Simulation summary

Ru₂Cu (P6₃/mmc, No. 194)
functional: r2SCAN
electron-phonon resistivity at 300 K: 22.3 micro-ohm cm